Computed values

Within r2SCAN+rVV10, VNb2Se6 [P-1] is found to have a net magnetic moment of 0.0 μB/atom.
PdNiLa3 [P21/m] was studied in r²SCAN, where its width of hyperbolic range equals 0.00 eV and its mean interband ε2 from 800 to 2500 nm equals 48.
Within r²SCAN, V5CdTl4O15Cl [P4] is found to have a formation energy of -2.1 eV/atom.
Within r²SCAN, CoNiGa2 [Cmcm] is found to have a states at the Fermi level of 0.24 per eV per atom.
Zn11CoSc [C2/m] was studied in r²SCAN, where its electrons per atom (filled shells, Sc 3d) equals 2.3, its band centre from the Fermi level (filled shells, Sc 3d) equals -1.64 eV, its electrons per atom (filled shells, Co 3d) equals 8.1, its band centre from the Fermi level (filled shells, Co 3d) equals -1.71 eV, its electrons per atom (filled shells, Zn 3d) equals 10 and its band centre from the Fermi level (filled shells, Zn 3d) equals -7.73 eV.
TlSr2N [Cmcm] was studied in r2SCAN+rVV10, where its interband ε2 (3 eV) equals 8.0 and its interband ε2 (5 eV) equals 3.2.
Sn2YCa [Pmc21] was studied in r²SCAN, where its nearest neighbours (Sn–Sn) equals 2.93 Å, its nearest neighbours (Ca–Sn) equals 3.11 Å and its nearest neighbours (Y–Sn) equals 3.20 Å.
AmK4O4 [C2/m] was studied in r²SCAN, where its sizes of spin moments (with spin-orbit coupling, Am) equals 4.43 μB and its net spin moment (with spin-orbit coupling) equals 4.84 μB per formula unit.
ReNaF8 [P4/nmm] was studied in r²SCAN, where its electron mass (along c) equals 3.4 m_e.
Within r2SCAN+rVV10, MgBiCsTe3 [P21/m] is found to have a hole mass (along b) of 0.32 m_e, a hole mass (at 3° from a) of 1.1 m_e and a hole mass (at 3° from the normal to the ab plane) of 18 m_e.
BaOHI [Pnma] was studied in r2SCAN shifted to the HSE06 gap + SOC, where its refractive index at long wavelengths equals 1.87, its electronic permittivity equals 3.50, its refractive index at 589 nm equals 1.92, its birefringence at long wavelengths equals 0.037, its birefringence at 589 nm equals 0.042 and its Abbe number equals 29.
Er2PmRb3S6 [C2/m] was studied in r2SCAN+rVV10, where its electron density of states mass equals 1.3 m_e, its effective density of conduction states at 300 K equals 3.8e+19 per cm³, its distance to the next conduction band equals 0.47 eV, its hole mass equals 0.91 m_e, its hole density of states mass equals 1.7 m_e and its effective density of valence states at 300 K equals 5.8e+19 per cm³.